Calculated properties

reaction Mo(CH2CHCH2)Cp(CO)2* → Mo(cyclo[CCHCHCHCH])(CH2CHCH2)(CO)2* + H* on Mo(321) by harmonic transition-state theory on rev-vdW-DF2 (remark: this method missed its lab check on barriers; an adsorbate's ring lies on the surface, and has nearly left its metal) -> 200 °C forward rate constant, log10(k/s⁻¹) 4.8, 300 °C forward rate constant, log10(k/s⁻¹) 6.3, 400 °C forward rate constant, log10(k/s⁻¹) 7.3, log10 of the reverse reaction rate per site in s⁻¹ at unit coverages and 300 °C -3.4
reaction Ir(EtCp)* + H* → Ir* + EtCpH* on Ir(100), EtCpH: 1-ethylcyclopentadiene by harmonic transition-state theory on rev-vdW-DF2 (remark: this method missed its lab check on barriers; only an estimate, as no saddle converged) -> log10 of the site-normalized forward rate constant in s⁻¹ at unit coverages, 200 °C -19.0, log10 of the site-normalized forward rate constant in s⁻¹ at unit coverages, 300 °C -13.3, log10 of the site-normalized forward rate constant in s⁻¹ at unit coverages, 400 °C -9.2, log10 of the reverse reaction rate per site in s⁻¹ at unit coverages and 300 °C -5.5
elementary step CH3C(O)2CC(O)O* + * → CH3C(O)O* + CC(O)O* on Rh(100) by harmonic transition-state theory on r²SCAN+rVV10//rev-vdW-DF2 (remark: the same calculation in rev-vdW-DF2 missed its lab check on barriers) -> 200 °C forward rate constant, log10(k/s⁻¹) 5.4, 300 °C forward rate constant, log10(k/s⁻¹) 6.9, 400 °C forward rate constant, log10(k/s⁻¹) 7.9, log10 of the reverse reaction rate per site in s⁻¹ at unit coverages and 300 °C -1.8